Simulation summary

With HSE06, we obtain for Ba4SrO5 (I4/m) a computed smallest direct band-gap energy Eg,dir of 3.49 eV.
Calculations on Sn3Te4 (R-3m) (temperature: 300) with Boltzmann equation in r²SCAN+rVV10 yield a mean relative phonon linewidth at room temperature (r2SCAN) of 2.0 % and a ratio of coherence conductivity κc to total lattice thermal conductivity κL at room temperature (BTE with the r2SCAN functional) of 6.49 %.
Calculations on the (0 1 0) face of RbLuZnSe3 (Cmcm) with r2SCAN yield an E_vac − E_VBM of 2.96 eV.
With r2SCAN, we obtain for Mn2AlSi2 (C2/m) a formation energy from the elements of -0.17 eV per atom.
With r2SCAN, we obtain for Mg2PdIn2 (I4/mmm) a formation energy from the elements of -0.34 eV per atom.
Calculations on MnNi5 (P4/mmm) with r2SCAN yield a formation energy from the elements of -0.13 eV per atom.
Calculations on YHf2N2 (Immm) with the Boltzmann equation for a metal (r²SCAN, scaled by Ziman's formula, with PBEsol's spin-orbit correction) yield a Ziman resistivity ρe-ph at T = 77 K (r²SCAN plus SOC correction, if any) of 4.00 uOhm cm.
Calculations on Sr2Pd (Pnma) with r²SCAN+rVV10 yield a current spin polarization P (majority minus minority) of 0.00 %, a square root of the Fermi-surface average of v_F² of 3.94 10⁵ m/s, a smallest principal plasma frequency of 1.95 eV, a ρλ product of 44.8 10⁻¹⁶ Ω m², a ρλ along the best axis of 38.1 10⁻¹⁶ Ω m² and a resistivity times electron mean free path along the axis where the product is largest of 54.8 10⁻¹⁶ Ω m².
With Boltzmann equation in r²SCAN+rVV10, we obtain for ZnBeTe2 (I-42d) (temperature: 300, grain: 20) an average κL at room temperature (BTE, r2SCAN) of 16.75 W m⁻¹ K⁻¹, a worst-direction phonon thermal conductivity kph at room temperature (Boltzmann transport, r2SCAN) of 15.88 W m⁻¹ K⁻¹, a ratio of maximum to minimum directional lattice thermal conductivity at room temperature from the Boltzmann transport equation with the r2SCAN functional of 1.08, a r2SCAN Boltzmann-equation mean phonon linewidth relative to frequency at room temperature of 0.51 %, a ratio of coherence conductivity κc to total lattice thermal conductivity κL at room temperature (BTE with the r2SCAN functional) of 0.86 % and an average lattice thermal conductivity at room temperature for a grain size of 20 nm (r2SCAN+rVV10) of 2.98 W m⁻¹ K⁻¹.
Calculations on the (11-20) face of LiPd6In8 (R-3) with r2SCAN yield a work function Φ of 4.01 eV.
Calculations on Ga4GeSb2Se (I-42m) with HSE06 yield a computed electronic band gap of 0.71 eV.
With r²SCAN+rVV10, we obtain for the (1 0 0) face of ZnBeO2 (Pna21) a surface energy σ of 1.42 J/m^2.